Computed values

We ran ωB97M-V/SMD//B3LYP-D4 with no outer waters and a literature proton hydration energy on the aqueous half-reaction [VO(OH)(H2O)4]⁺ + e⁻ ⇌ [V(OH)3(H2O)3] (remark: this method missed its lab check; the method's mean absolute error on like measurements is 0.49 V) and found that its standard reduction potential on the SHE scale is 0.22 V.

When the aqueous half-reaction [RuF4(H2O)2]⁻ + e⁻ ⇌ [RuF4(H2O)2]²⁻ is calculated with r2SCAN-D4/SMD//B3LYP-D4 with no outer waters and a literature proton hydration energy (remark: the same calculation in ωB97M-V/SMD missed its lab check; the method's mean absolute error on like measurements is 0.26 V), the standard reduction potential on the SHE scale is -1.78 V.

When the aqueous half-reaction [VO(OH)3] + H2O + H⁺ + e⁻ ⇌ [VO(OH)2(H2O)2] is calculated with ωB97M-V/SMD//B3LYP-D4 with 12 explicit outer waters (remark: the method's mean absolute error on like measurements is 0.19 V), the standard reduction potential on the SHE scale is 0.92 V.

When the aqueous half-reaction [Mn(NH3)3(H2O)3]³⁺ + e⁻ ⇌ [Mn(NH3)3(H2O)3]²⁺ is calculated with r2SCAN-D4/SMD//B3LYP-D4 with no outer waters and a literature proton hydration energy (remark: the same calculation in ωB97M-V/SMD missed its lab check; the method's mean absolute error on like measurements is 0.26 V), the standard reduction potential on the SHE scale is 0.88 V.

When the aqueous half-reaction [Co(C6H5O7)(H2O)3] + e⁻ ⇌ [Co(C6H5O7)(H2O)3]⁻ (ligand, in any protonation state: citrate) is calculated with r2SCAN-D4/SMD//B3LYP-D4 with 12 explicit outer waters (remark: the method's mean absolute error on like measurements is 0.30 V), the standard reduction potential on the SHE scale is 0.40 V.

We ran LC-ωPBE-D3(BJ)/SMD//B3LYP-D4 with no outer waters and a literature proton hydration energy on the aqueous half-reaction [Cu(C3H6NO2)(H2O)4]⁺ + e⁻ ⇌ [Cu(C3H6NO2)(H2O)] + 3 H2O (ligand, in any protonation state: L-alaninate) (remark: the same calculation in ωB97M-V/SMD missed its lab check; the method's mean absolute error on like measurements is 0.44 V) and found that its standard reduction potential on the SHE scale is 0.38 V.

When the aqueous half-reaction [Cu(C3H4N2)(H2O)5]²⁺ + e⁻ ⇌ [Cu(C3H4N2)(H2O)3]⁺ + 2 H2O (ligand, in any protonation state: pyrazole) is calculated with ωB97M-V/SMD//B3LYP-D4 with 12 explicit outer waters (remark: the method's mean absolute error on like measurements is 0.19 V), the standard reduction potential on the SHE scale is 0.38 V.

We ran DLPNO-CCSD(T)/CBS//B3LYP-D4 plus ωB97M-V/SMD solvation with no outer waters and a literature proton hydration energy on the aqueous half-reaction [AuCl(H2O)3]²⁺ + 2 e⁻ ⇌ [AuCl(H2O)] + 2 H2O (remark: the same calculation in ωB97M-V/SMD missed its lab check; the method's mean absolute error on like measurements is 0.29 V) and found that its standard reduction potential on the SHE scale is 2.07 V.

When the 1e⁻ reduction of aqueous [Co(SO4)(H2O)5]⁺ (ligand, in any protonation state: sulfate) is calculated with LC-ωPBE-D3(BJ)/SMD//B3LYP-D4 with no outer waters and a literature proton hydration energy (remark: the same calculation in ωB97M-V/SMD missed its lab check; the method's mean absolute error on like measurements is 0.44 V), the standard reduction potential on the SHE scale is 2.17 V.

When the aqueous half-reaction [Ir(NH3)4(H2O)2]⁴⁺ + e⁻ ⇌ [Ir(NH3)4(H2O)2]³⁺ is calculated with ωB97M-V/SMD//B3LYP-D4 with no outer waters and a literature proton hydration energy (remark: this method missed its lab check; the method's mean absolute error on like measurements is 0.49 V), the standard reduction potential on the SHE scale is 3.12 V.

We ran r2SCAN-D4/SMD//B3LYP-D4 with no outer waters and a literature proton hydration energy on the aqueous half-reaction [VO2(H2O)4]⁺ + e⁻ ⇌ [VO(OH)2(H2O)2] + H2O (remark: the same calculation in ωB97M-V/SMD missed its lab check; the method's mean absolute error on like measurements is 0.26 V) and found that its standard reduction potential on the SHE scale is 0.43 V.

When the aqueous half-reaction [Pd(OH)5(H2O)]⁻ + 2 H⁺ + 2 e⁻ ⇌ [Pd(OH)3(H2O)]⁻ + 2 H2O is calculated with ωB97M-V/SMD//B3LYP-D4 with 12 explicit outer waters plus a DLPNO-CCSD(T) correction found without them (remark: the method's mean absolute error on like measurements is 0.09 V), the standard reduction potential on the SHE scale is 1.43 V.

When the aqueous half-reaction [Cu(C2H8N2)2(H2O)2]²⁺ + e⁻ ⇌ [Cu(C2H8N2)2]⁺ + 2 H2O (ligand, in any protonation state: ethylenediamine) is calculated with LC-ωPBE-D3(BJ)/SMD//B3LYP-D4 with no outer waters and a literature proton hydration energy (remark: the same calculation in ωB97M-V/SMD missed its lab check; the method's mean absolute error on like measurements is 0.44 V), the standard reduction potential on the SHE scale is -0.16 V.

When the aqueous half-reaction [Cu(C2H3N3)(H2O)5]²⁺ + e⁻ ⇌ [Cu(C2H3N3)(H2O)2]⁺ + 3 H2O (ligand, in any protonation state: 1,2,3-triazole) is calculated with r2SCAN-D4/SMD//B3LYP-D4 with no outer waters and a literature proton hydration energy (remark: the same calculation in ωB97M-V/SMD missed its lab check; the method's mean absolute error on like measurements is 0.26 V), the standard reduction potential on the SHE scale is 0.48 V.

When the aqueous half-reaction [CrO3Cl2]²⁻ + H2O + 3 H⁺ + 3 e⁻ ⇌ [CrCl2(OH)3(H2O)]²⁻ is calculated with LC-ωPBE-D3(BJ)/SMD//B3LYP-D4 with no outer waters (remark: the same calculation in ωB97M-V/SMD missed its lab check; the method's mean absolute error on like measurements is 0.44 V), the standard reduction potential on the SHE scale is 1.33 V.

We ran LC-ωPBE-D3(BJ)/SMD//B3LYP-D4 with no outer waters and a literature proton hydration energy on the 1e⁻ reduction of aqueous [Ru(OH)3(H2O)3]⁺ (remark: the same calculation in ωB97M-V/SMD missed its lab check; the method's mean absolute error on like measurements is 0.44 V) and found that its standard reduction potential on the SHE scale is 0.50 V.

We ran r2SCAN-D4/SMD//B3LYP-D4 with 12 explicit outer waters on the aqueous half-reaction [Ru(NH3)(H2O)5]⁴⁺ + e⁻ ⇌ [Ru(NH3)(H2O)5]³⁺ (remark: the method's mean absolute error on like measurements is 0.30 V) and found that its standard reduction potential on the SHE scale is 1.33 V.

When the aqueous half-reaction [Fe(C3H4N2)(H2O)5]³⁺ + e⁻ ⇌ [Fe(C3H4N2)(H2O)5]²⁺ (ligand, in any protonation state: imidazole) is calculated with ωB97M-V/SMD//B3LYP-D4 with 12 explicit outer waters (remark: the method's mean absolute error on like measurements is 0.19 V), the standard reduction potential on the SHE scale is 1.10 V.

When the aqueous half-reaction [VOCl(OH)(H2O)2] + H2O + H⁺ + e⁻ ⇌ [VCl(OH)2(H2O)3] is calculated with PBE0-D3(BJ)/SMD//B3LYP-D4 with 12 explicit outer waters (remark: the method's mean absolute error on like measurements is 0.19 V), the standard reduction potential on the SHE scale is 0.34 V.

When the aqueous half-reaction [MoOF(OH)3]⁻ + H2O + H⁺ + e⁻ ⇌ [MoF(OH)4(H2O)]⁻ is calculated with ωB97M-V/SMD//B3LYP-D4 with 12 explicit outer waters (remark: the method's mean absolute error on like measurements is 0.19 V), the standard reduction potential on the SHE scale is -0.21 V.

When the aqueous half-reaction [Co(C2H7NO)(H2O)4]³⁺ + e⁻ ⇌ [Co(C2H7NO)(H2O)4]²⁺ (ligand, in any protonation state: ethanolamine) is calculated with ωB97M-V/C-PCM//B3LYP-D4 with no outer waters and a literature proton hydration energy (remark: the same calculation in ωB97M-V/SMD missed its lab check), the standard reduction potential on the SHE scale is 2.92 V.

We ran PBE0-D3(BJ)/SMD//B3LYP-D4 with no outer waters on the aqueous half-reaction [CrO2F4]²⁻ + 3 H⁺ + 3 e⁻ ⇌ [CrF4(OH)(H2O)]²⁻ (remark: the same calculation in ωB97M-V/SMD missed its lab check; the method's mean absolute error on like measurements is 0.38 V) and found that its standard reduction potential on the SHE scale is 1.75 V.

When the aqueous half-reaction [CeF6]²⁻ + e⁻ ⇌ [CeF6]³⁻ is calculated with ωB97M-V/C-PCM//B3LYP-D4 with no outer waters and a literature proton hydration energy (remark: the same calculation in ωB97M-V/SMD missed its lab check), the standard reduction potential on the SHE scale is -0.31 V.

When the aqueous half-reaction [Co(OH)4(H2O)2]⁻ + H⁺ + e⁻ ⇌ [Co(OH)3(H2O)]⁻ + 2 H2O is calculated with ωB97M-V/C-PCM//B3LYP-D4 with no outer waters (remark: the same calculation in ωB97M-V/SMD missed its lab check), the standard reduction potential on the SHE scale is 1.71 V.